{"compound": "PtSTe", "space_group": "P3m1", "method": "DFT-LDA", "DOS within ~0.4 eV of E_F [states/eV per atom]": 0.286}
{"compound": "Mg3Sb2P4", "space_group": "P-43m", "method": "rVV10", "DOS within ~0.4 eV of E_F [states/eV per atom]": 0.245}
{"compound": "HfZrTi2N2", "space_group": "Pm", "system": "1 + 1 superlattice", "method": "vdW-DF-cx", "DOS within ~0.4 eV of E_F [states/eV per atom]": 0.512}
{"compound": "Sn2CSi", "space_group": "P-4m2", "method": "DFT (r2SCAN)", "DOS within ~0.4 eV of E_F [states/eV per atom]": 0.097}
{"compound": "Li4GaBSb2", "space_group": "R-3m", "system": "1 + 1 superlattice", "method": "DFT (r2SCAN)", "DOS within ~0.4 eV of E_F [states/eV per atom]": 0.159}
{"compound": "TaNb5C6", "space_group": "P-62m", "method": "DFT (PBE)", "DOS within ~0.4 eV of E_F [states/eV per atom]": 0.454}
{"compound": "TaWSe4", "space_group": "P-6m2", "method": "DFT (r2SCAN)", "DOS within ~0.4 eV of E_F [states/eV per atom]": 0.348}
{"compound": "Ti2HfSiS8", "space_group": "Pmma", "system": "2 + 2 superlattice", "method": "PW91", "DOS within ~0.4 eV of E_F [states/eV per atom]": 0.167}
{"compound": "Mg6O4SeS", "space_group": "P-3m1", "system": "1 + 1 superlattice", "method": "DFT (PBEsol)", "DOS within ~0.4 eV of E_F [states/eV per atom]": 0.044}
{"compound": "BaEuCoAgAs2", "space_group": "Pmm2", "system": "1 + 1 superlattice", "method": "DFT (PBEsol)", "remark": "doubtful", "DOS within ~0.4 eV of E_F [states/eV per atom]": 1.263, "spin polarization P close to the Fermi level [%]": 42.31}
{"compound": "MnNF", "space_group": "Cmmm", "method": "DFT (PBEsol)", "DOS within ~0.4 eV of E_F [states/eV per atom]": 0.479, "spin polarization P close to the Fermi level [%]": 20.63, "largest local magnetic moment (spin contribution) [μ_B]": 2.786}
{"compound": "Be4CuCd", "space_group": "F-43m", "method": "DFT (PBEsol)", "remark": "doubtful", "DOS within ~0.4 eV of E_F [states/eV per atom]": 0.157}
{"compound": "Ge2NbSiC2Sn2", "space_group": "P3m1", "system": "2 + 2 superlattice", "method": "DFT (PBEsol)", "DOS within ~0.4 eV of E_F [states/eV per atom]": 0.478}
{"compound": "Re2Mo2S2Se5Te", "space_group": "P3m1", "system": "2 + 2 superlattice", "method": "MS2", "DOS within ~0.4 eV of E_F [states/eV per atom]": 0.453}
{"compound": "palladium (Pd)", "method": "RPBE", "remark": "doubtful", "DOS within ~0.4 eV of E_F [states/eV per atom]": 1.682}
{"compound": "Pb2CSi", "space_group": "R3m", "method": "DFT (r2SCAN)", "DOS within ~0.4 eV of E_F [states/eV per atom]": 0.206}